compound & symmetry & system & theory & max. stable charge state q [e] \\
\hline
1T-hafnium disulfide & P-3m1 & Sn replacing Hf & DD-RSH-CAM & 0.00 \\